Calculated properties

At the r2SCAN ΔSCF on r2SCAN+rVV10 geometries level, an O atom (in CH5O3Si; bonded to O and Si) of the adsorbed product of the step O-SiH2Me* + O3 → O-SiHMe(OOOH)* (earlier: SiH3Me binds at O-H and loses H as H2) on (101) surface of α-cristobalite SiO2 with a single-silanol density of 4.9 nm⁻² (surface coverage 0.61 nm⁻²) (remark: not checked against measurements; the product may have lower forms) shows an O 1s binding energy minus that of O bonded to O in gaseous O3 of -3.15 eV, a ΔBE_initial(O 1s) vs O bonded to O in gas-phase O3 of -1.62 eV and a final-state effect on the oxygen 1s core-level shift from oxygen bonded to another O atom in an isolated O3 molecule of -1.53 eV.
At the r²SCAN level, S on Si's site with added H near the interface of pseudomorphic Si0.75Ge0.25 on Si(001) (3.4 Å into the Si from interface 1) (remark: one site in one model; not checked against measurements) shows a passivation energy ΔE_pass w.r.t. molecular H2 at EF − E_VBM = Eg/2 in Si0.75Ge0.25 (< 0 if exothermic) of -0.18 eV.
At the HSE06-D3(BJ)//r2SCAN+rVV10 level, the reaction Si-H* + AlMe3 → Si-AlMe2* + CH4 (ligand exchange on a hydrogen-ended surface) on H-terminated Si(110) (one H per surface Si atom) (1.25 nm² surface cell) (remark: its k-points omit Γ, so the gap may be too wide) shows a slab LUMO energy relative to vacuum after the reaction step (any gaseous product removed) of -2.89 eV.
According to rev-vdW-DF2, SiCl2N(CH3)2 adsorbed on Si-terminated Mo5Si3(110) has a sum of net atomic Bader charges over the adsorbate of -0.32 e, a work function change upon adsorption at one adsorbate per 1.01 nm² of -0.12 eV and a largest harmonic frequency of the adsorbed species of 3045 cm-1.
According to GGA-PBEsol, in-plane B diffusion along the coincidence interface between Ir(111) and Si-terminated 3C-SiC(111) (4:3 heterointerface supercell, azimuthal angle 30°, misfit strain of 1.9% and 1.9% accommodated in SiC) (remark: the same calculation in r2SCAN missed its lab check; an idealized interface) has an interstitial B migration energy along [-101] of 2.47 eV and an interstitial B migration energy along [1-21] of 2.47 eV.
At the r²SCAN level, NiAl (CsCl structure) Σ3 (111)[1-10] STGB containing Ta substituted for Al (boundary loaded with 1.76 solute atoms per nm²) shows a minimum Ta-Ni distance of 2.60 angstrom, a minimum Ta-Al distance of 2.97 angstrom, a q_Bader(Ta solute) of 1.25 e and an increase in normal expansion over the pure, solute-free grain boundary of 0.06 angstrom.
According to TASK on r2SCAN geometries, GaP (F-43m) with Zn on 1.56% of the Ga sites (3.9×10²⁰ cm⁻³) (periodic array of neutral dopants, at the undoped r2SCAN lattice, no spin-orbit coupling) (remark: not checked against measurements) has a band velocity renormalization v/v_undoped at the Fermi surface (corrected for Brillouin-zone folding) of 0.97, a spectral weight of the band crossing EF after unfolding of 94 %, a Zn character of the band at the Fermi surface of 2.0 % and a site-projected band weight at the Fermi surface (replaced atom, before doping) of 0.4 %.
According to r²SCAN, a Zn atom (bonded to 4 O and 1 H; to 4 O without the defect; 1.30 Å from the defect) at an O vacancy holding one H (charge -1; as H on metal; the missing O was bonded to 1 Ga and 2 Zn; nearest metals Zn at 1.3 Å, Zn at 2.0 Å, Ga at 2.7 Å, Ga at 3.2 Å and Ga at 3.4 Å) in amorphous oxide of Ga and Zn in the atomic ratio 1:2 (remark: such values missed their lab check; a learned potential made the glass; metals trap two of the electrons, and in HSE06 such forms are almost never as stable as charge +1) has a ⁶⁷Zn quadrupole coupling C_Q (eQV_zz/h) of -8.1 MHz and an asymmetry ηQ of the quadrupole coupling tensor of 0.14.